orthorhombic La₂PdAuSi₄ (Amm2), on the lattice of La2PdCoSi4 by GGA-PBEsol => theoretical VBM–CBM gap 0.00 eV
monoclinic SiO₂ (C2), +1.2% shear strain between [100] and [010] by PBE0@PBE => theoretical VBM–CBM gap 8.31 eV [experimental value: unstrained SiO2 (quartz, P3121): band gap 9.0 eV (approximate)]